First-principles data

formula	space group	theory	density of states within about 0.4 eV of the Fermi energy [states/eV per atom]	Hill shear modulus [GPa]	E_Hill [GPa]	highest phonon frequency at q = 0 for the cell used in the calculation [cm⁻¹]	mixing enthalpy with respect to Pm-3m Sc3InN and Pm-3m Sc3InC [meV atom⁻¹]	Poisson's ratio (Voigt–Reuss–Hill average)
In2Sc6CN	No. 225	DFT (LDA)	0.347	93.23	221.7	544.9	-8.672	0.189